Q: What does LAK on r2SCAN geometries give for a Ga atom (bonded to 4 O; 3.29 Å from the defect) at an O vacancy (charge 0; the missing O was bonded to 2 Ga and 1 Zn; nearest metals Ga at 1.5 Å, Ga at 1.5 Å, Zn at 2.3 Å, Ga at 2.9 Å and Ga at 3.3 Å) in a-Ga-Zn-O (cation ratio Ga:Zn = 2:1) (remark: such values missed their lab check; a learned potential made the glass)?
A: The ⁷¹Ga quadrupolar coupling constant C_Q is -14.8 MHz.